Simulation summary

zinc blende SiC, B_Si-C_Si, 3C polytype, charge 0, Cs symmetry, local vibrational mode: the 3rd highest of 6, mostly of atoms other than the defect's C and B, in a phonon gap by DFT-r2SCAN (remark: its lab check passed, but had no case like this) → ¹¹B→¹⁰B isotope shift of the harmonic frequency for the defect's B atom 1.3 cm-1
zinc-blende GaAs (space group F-43m), Si on As's site next to Sn on Ga's site, charge 0, C3v symmetry, local vibrational mode: the highest of 2, 2-fold degenerate by DFT-r2SCAN → harmonic vibrational frequency shift on substituting ³⁰Si for the defect's ²⁸Si -10.6 cm-1